Calculated properties

Ga<sub>4</sub>P<sub>2</sub>AsSb (Amm2, No. 38) was studied in DFT (r2SCAN), where its a equals 4.012 angstrom, its lattice constant b equals 8.027 angstrom, its c-axis length equals 11.37 angstrom, its density ρ equals 4.875 g/cm3, its average nearest-neighbour interatomic distance equals 2.420 angstrom and its shortest Sb–neighbor distance in the first coordination shell equals 2.555 angstrom. ordered AlSb<sub>0.25</sub>As<sub>0.75</sub> (P3m1, No. 156) was studied in DFT (LDA), where its m<sub>h</sub>* (harmonic average over directions) equals 0.269 m_0, its polycrystalline shear modulus in the Voigt-Reuss-Hill approximation equals 38.21 GPa, its E<sub>VRH</sub> equals 96.64 GPa, its C<sub>11</sub> equals 124.5 GPa and its C<sub>12</sub> equals 45.24 GPa.